Calculated properties

rutile MgF2 (P42/mnm), Al on Mg's site by r²SCAN (remark: this charge state isn't settled) -> minimum Al–F interatomic distance in charge state 0 1.89 Å, Al off-site displacement, q = 0 0.06 Å
CaF2 (Fm-3m), interstitial Al by r²SCAN (remark: this charge state isn't settled) -> minimum Al–F interatomic distance in charge state +3 1.79 Å, minimum Al–F interatomic distance in charge state +1 1.93 Å, minimum Al–F interatomic distance in charge state 0 1.87 Å, minimum Al–F interatomic distance in charge state -1 1.97 Å, minimum Al–Ca interatomic distance in charge state -4 2.55 Å, minimum Al–Ca interatomic distance in charge state -5 2.60 Å